Computed values

formula; symmetry; case; method; remark; ¹⁴N A-tensor eigenvalue of smallest magnitude [MHz]; principal component of A(¹⁴N) with the second-largest magnitude [MHz]; A(¹⁴N) principal value (largest in magnitude) [MHz]; core polarisation term of the ¹⁴N isotropic HFCC [MHz]
wurtzite aluminium nitride; #186; B–Li complex (B_Al–Li_Al), charge -1, spin 1/2, about C1 symmetry, nucleus: N with 1 B at 1.60 Å and 2 Al at 1.95 to 1.96 Å, with the most spin; DFT-HSE06; -; -9.32; -9.63; 101; -36.7
wurtzite GaN; P63mc; As on N's site next to Li on Ga's site, charge -1, spin 1/2, about C3v symmetry, nucleus: N with 3 Ga at 1.89 to 1.90 Å and 1 Li at 1.96 Å, 3.05 Å from the atom with the most spin, mean of 3 alike; DFT-HSE06; -; 9.61; 9.65; 23.0; -4.32
beta-trisilicon tetranitride; -; Hf–P complex (Hf_Si–P_Si), charge 0, spin 1/2, about C1 symmetry, nucleus: N with 3 Si at 1.73 to 1.76 Å, 3.17 Å from the atom with the most spin; DFT-HSE06; this charge is never the stable one; 36.0; 36.2; 42.5; -1.29
Si2N2O; Cmc21; F on O's site next to F on O's site, charge -1, spin 1/2, about Cs symmetry, nucleus: N with 3 Si at 1.72 to 1.77 Å, 1.77 Å from the atom with the most spin, mean of 2 alike; DFT-HSE06; this charge is never the stable one; 16.0; 16.2; 21.1; -1.11
h-boron nitride; -; Mg–N complex (Mg_B–N_B), at the measured lattice, charge 0, spin 1/2, about C1 symmetry, nucleus: N with 1 N at 1.31 Å, 1 B at 1.44 Å and 1 Mg at 1.94 Å, 1.31 Å from the atom with the most spin; DFT-HSE06; -; -4.35; -5.19; 29.0; -10.0